Calculated properties

[DFT-HSE06] monoclinic RbMnFe₂Cl₈ (space group No. 12): largest sphere-integrated Mn moment magnitude = 4.54 Bohr magnetons, largest sphere-integrated Fe moment magnitude = 4.04 Bohr magnetons, largest sphere-integrated Cl moment magnitude = 0.18 Bohr magnetons
[DFT-HSE06] triclinic CoP₂O₇ (space group No. 2): largest sphere-integrated Co moment magnitude = 0.97 Bohr magnetons